Simulation summary

1. cubic ordered Mg0.125Zn0.875Se in F-43m, #216, Cr atom occupying a Zn lattice site (Cr_{Zn}), ordered compound, not a random alloy, Wyckoff site 4b, 4 × Se at d_avg = 2.47 Å: DFT (r2SCAN) nearest-neighbor Cr-Se distance (charge state -1) 2.55 Å, Cr dopant offset from the lattice site at q = -1 0.00 Å